Computed values

| compound | space group | method | ⟨d⟩ from the Pb site to its 4 NNs [Å] |
|---|---|---|---|
| Cs2HgPbS4 | C2 | DFT (r2SCAN) | 2.524 |
| CdPbAsSb | Cc | DFT (r2SCAN) | 2.827 |